| crystal | space group | system | method | remark | result |
|---|---|---|---|---|---|
| hexagonal CaIrO3 | P6322 | Cr_Ir, 1 of 6 replaced | MS0 | - | DOS within ~0.4 eV of E_F 0.324 states/eV per atom; spin polarization near E_F -49.03 %; net spin magnetisation per cell 0.999 μB; maximum local spin moment 2.027 μB |
| orthorhombic AgZn2AlSe4 | Fmm2 | - | HSE06 | - | average electron effective mass 0.15 mₑ |
| monoclinic CaPt4Au8 | C2/m | - | HSE06 | - | DOS within ~0.4 eV of E_F 0.330 states/eV per atom |
| monoclinic Rb4Au2O (010) surface | C2/m | 8.7 Å slab | SevenNet-l3i5 (machine-learned potential) | - | γ_surf 0.12 J/m2 |
| MgZn2Te3 | Cc | (010) surface, 19.8 Å film | LDA | - | CBM depth below vacuum 3.81 eV |
| orthorhombic TaNb2 | Cmmm | neutral Ta_Nb (next to 8 Nb), 24-atom cell, Ta-rich growth conditions | PBEsol | - | formation enthalpy 0.01 eV |
| Mn3Co5Ni2 | P4mm | Fe substituting for Co (site 1 of 5), 20% Fe | PBEsol+SOC | not the ground state; doubtful | net spin magnetisation per cell 9.092 μB |
| monoclinic Sr2CoB2O6 | C2/m | La_Sr, 1 of 6 replaced | r²SCAN | not the ground state | net spin magnetisation per cell 8 μB; maximum local spin moment 2.463 μB |
| In3GaAs3Sb | R3m | Fe substituting for Ga, 1 in 4 | r2SCAN+rVV10 | - | substitutional energy 1.73 eV |
| trigonal ZrTi2N3 | P-3m1 | C_N (site 4 of 4), 1 of 24 replaced | LDA | - | DOS within ~0.4 eV of E_F 0.381 states/eV per atom |
| tetragonal Mg4PdAl (100) surface | I422 | 16.8 Å slab | r²SCAN | - | work function Φ 3.55 eV |
| monoclinic Ga2TeSe | C2/m | 2D form, 3L | HSE12 | - | ionization energy 5.58 eV |